Calculated properties

r2SCAN predicts that Ir1 Pt1 Rh1 (P4/nmm) has a reflectance (λ = 450 nm) of 75 %, a reflectance (λ = 550 nm) of 79 %, a reflectance (λ = 633 nm) of 79 % and a reflectance (λ = 650 nm) of 80 %.

r2SCAN gives VNi9Si2 (P4/mmm) a reflectance (λ = 450 nm) of 62 %, a reflectance (λ = 550 nm) of 67 %, a reflectance (λ = 633 nm) of 68 % and a reflectance (λ = 650 nm) of 68 %.

r2SCAN predicts that Ga2 Ni1 Ti3 (P4/mmm) has a reflectance (λ = 450 nm) of 51 %, a reflectance (λ = 550 nm) of 50 %, a reflectance (λ = 633 nm) of 49 % and a reflectance (λ = 650 nm) of 50 %.

r2SCAN predicts that Fe3Co5 (Im-3m) has a reflectance (λ = 450 nm) of 51 %, a reflectance (λ = 550 nm) of 51 %, a reflectance (λ = 633 nm) of 51 % and a reflectance (λ = 650 nm) of 51 %.

r2SCAN gives Al1 Ga2 Zn5 (Pbam) a reflectance (λ = 450 nm) of 87 %, a reflectance (λ = 550 nm) of 83 %, a reflectance (λ = 633 nm) of 79 % and a reflectance (λ = 650 nm) of 79 %.

r2SCAN gives Pr3 Tl5 (Cmcm) a reflectance (λ = 450 nm) of 55 %, a reflectance (λ = 550 nm) of 55 %, a reflectance (λ = 633 nm) of 55 % and a reflectance (λ = 650 nm) of 56 %.

r2SCAN gives La1 Mg8 Zn4 (I4/mmm) a reflectance (λ = 450 nm) of 74 %, a reflectance (λ = 550 nm) of 76 %, a reflectance (λ = 633 nm) of 77 % and a reflectance (λ = 650 nm) of 77 %.

r2SCAN predicts that Ba2 Ge4 Rh1 Zn3 (P-4m2) has a reflectance (λ = 450 nm) of 50 %, a reflectance (λ = 550 nm) of 56 %, a reflectance (λ = 633 nm) of 52 % and a reflectance (λ = 650 nm) of 53 %.

r2SCAN predicts that In2 Ir1 La1 (Cmcm) has a reflectance (λ = 450 nm) of 50 %, a reflectance (λ = 550 nm) of 50 %, a reflectance (λ = 633 nm) of 51 % and a reflectance (λ = 650 nm) of 52 %.

r2SCAN predicts that Ga2 Ni8 Sb1 (C2/m) has a reflectance (λ = 450 nm) of 45 %, a reflectance (λ = 550 nm) of 55 %, a reflectance (λ = 633 nm) of 60 % and a reflectance (λ = 650 nm) of 61 %.

r2SCAN gives As1 La1 Pt1 (P6₃/mmc) a reflectance (λ = 450 nm) of 37 %, a reflectance (λ = 550 nm) of 42 %, a reflectance (λ = 633 nm) of 39 % and a reflectance (λ = 650 nm) of 39 %.

r2SCAN predicts that Cu2 P1 Ti1 (I4₁/amd) has a reflectance (λ = 450 nm) of 49 %, a reflectance (λ = 550 nm) of 53 %, a reflectance (λ = 633 nm) of 54 % and a reflectance (λ = 650 nm) of 54 %.

r2SCAN gives Cr1 Mn1 V1 (P4mm) a reflectance (λ = 450 nm) of 48 %, a reflectance (λ = 550 nm) of 49 %, a reflectance (λ = 633 nm) of 52 % and a reflectance (λ = 650 nm) of 54 %.

r2SCAN gives Ba1 Pd2 S4 Sn1 (I-42m) a reflectance (λ = 450 nm) of 22 %, a reflectance (λ = 550 nm) of 25 %, a reflectance (λ = 633 nm) of 30 % and a reflectance (λ = 650 nm) of 30 %.

r2SCAN predicts that Au1 Ba2 Sn1 (P4/mmm) has a reflectance (λ = 450 nm) of 47 %, a reflectance (λ = 550 nm) of 53 %, a reflectance (λ = 633 nm) of 53 % and a reflectance (λ = 650 nm) of 51 %.

r2SCAN gives Mg2 Rh3 Sc1 (P-3m1) a reflectance (λ = 450 nm) of 50 %, a reflectance (λ = 550 nm) of 53 %, a reflectance (λ = 633 nm) of 55 % and a reflectance (λ = 650 nm) of 55 %.

r2SCAN predicts that Fe5 Ti1 (Cmmm) has a reflectance (λ = 450 nm) of 52 %, a reflectance (λ = 550 nm) of 54 %, a reflectance (λ = 633 nm) of 55 % and a reflectance (λ = 650 nm) of 56 %.

r2SCAN gives Nb3 Rh1 Se6 (P6₃22) a reflectance (λ = 450 nm) of 39 %, a reflectance (λ = 550 nm) of 39 %, a reflectance (λ = 633 nm) of 38 % and a reflectance (λ = 650 nm) of 37 %.

r²SCAN+rVV10 predicts that Ba2 Pt1 (P-3m1) has a reflectance (λ = 450 nm) of 22 %, a reflectance (λ = 550 nm) of 35 %, a reflectance (λ = 633 nm) of 45 % and a reflectance (λ = 650 nm) of 46 %.

r2SCAN predicts that In1 Ni4 Sn3 Y2 (P-4m2) has a reflectance (λ = 450 nm) of 38 %, a reflectance (λ = 550 nm) of 42 %, a reflectance (λ = 633 nm) of 50 % and a reflectance (λ = 650 nm) of 52 %.

r2SCAN gives Ca3 Ga7 Ni4 (C2/m) a reflectance (λ = 450 nm) of 56 %, a reflectance (λ = 550 nm) of 61 %, a reflectance (λ = 633 nm) of 63 % and a reflectance (λ = 650 nm) of 63 %.

r²SCAN+rVV10 predicts that Ag2 Te3 (Immm) has a reflectance (λ = 450 nm) of 55 %, a reflectance (λ = 550 nm) of 69 %, a reflectance (λ = 633 nm) of 71 % and a reflectance (λ = 650 nm) of 71 %.

r2SCAN predicts that Hf2 Pd1 Zr1 (P4/mmm) has a reflectance (λ = 450 nm) of 55 %, a reflectance (λ = 550 nm) of 63 %, a reflectance (λ = 633 nm) of 67 % and a reflectance (λ = 650 nm) of 67 %.

r2SCAN gives Co4 Fe1 Ti5 (P4/mmm) a reflectance (λ = 450 nm) of 53 %, a reflectance (λ = 550 nm) of 50 %, a reflectance (λ = 633 nm) of 50 % and a reflectance (λ = 650 nm) of 50 %.

r2SCAN predicts that Zr3InS (C2/m) has a reflectance (λ = 450 nm) of 45 %, a reflectance (λ = 550 nm) of 50 %, a reflectance (λ = 633 nm) of 51 % and a reflectance (λ = 650 nm) of 51 %.

r2SCAN gives Au2 Ga2 La1 Sn1 (P-3m1) a reflectance (λ = 450 nm) of 61 %, a reflectance (λ = 550 nm) of 66 %, a reflectance (λ = 633 nm) of 66 % and a reflectance (λ = 650 nm) of 66 %.

r2SCAN predicts that ordered YGa₁.₅Al₁.₅ (R-3m) has a reflectance (λ = 450 nm) of 66 %, a reflectance (λ = 550 nm) of 65 %, a reflectance (λ = 633 nm) of 67 % and a reflectance (λ = 650 nm) of 67 %.

r2SCAN gives Ta4Nb3Zn (P4/mmm) a reflectance (λ = 450 nm) of 48 %, a reflectance (λ = 550 nm) of 56 %, a reflectance (λ = 633 nm) of 61 % and a reflectance (λ = 650 nm) of 62 %.

r²SCAN+rVV10 gives Ga1 In2 Te4 (I-42m) a reflectance (λ = 450 nm) of 38 %, a reflectance (λ = 550 nm) of 32 %, a reflectance (λ = 633 nm) of 31 % and a reflectance (λ = 650 nm) of 30 %.

r2SCAN gives Co2 Sc1 Zr1 (P4/mmm) a reflectance (λ = 450 nm) of 51 %, a reflectance (λ = 550 nm) of 47 %, a reflectance (λ = 633 nm) of 45 % and a reflectance (λ = 650 nm) of 45 %.

r2SCAN predicts that Co1 Pt3 (Cmmm) has a reflectance (λ = 450 nm) of 65 %, a reflectance (λ = 550 nm) of 70 %, a reflectance (λ = 633 nm) of 71 % and a reflectance (λ = 650 nm) of 72 %.

r2SCAN gives Ca1 Co4 Sc1 (F-43m) a reflectance (λ = 450 nm) of 55 %, a reflectance (λ = 550 nm) of 62 %, a reflectance (λ = 633 nm) of 64 % and a reflectance (λ = 650 nm) of 63 %.